r2SCAN+rVV10 gives the etch step (*Ge)2(*GeCl)GeCl + H(g) → (*Ge)2GeHCl + *GeCl• (H• breaking the Ge-Ge dimer bond) on Ge(100)-(2×1):Cl with one Cl on each dimer atom (1.28 nm² cell) a length of the new Ge-H bond in the product of 1.53 Å.

r2SCAN+rVV10 gives the etch step (*Si)2(*SiH)GeH + H(g) → (*Si)(*SiH)GeH2 + *Si• (H• breaking the Ge-Si back bond, from the Ge side) on Si0.5Ge0.5(100)-(2×1), with one H on each dimer atom (at a site where one Ge atom starts bonded to H at 1.54, Si at 2.40, Si at 2.41, Si at 2.44 Å, 1.22 nm² cell) (remark: one random arrangement of the alloy) a length of the new Ge-H bond in the product of 1.55 Å.